Simulation summary

1. BeH2O2 (P212121), As substituting for O (site 2 of 2), 1 in 16: r²SCAN+D3(BJ)-ATM energy of substitution 7.07 eV
2. Mg2CdO3 (Cc), (010) surface, 15.1 Å film: GGA-PBEsol E_surf 1.16 J m-2